First-principles data

r²SCAN+rVV10 gives Rb3NaTl2Cl6 in No. 12 an energy of formation of -1.87 eV/atom.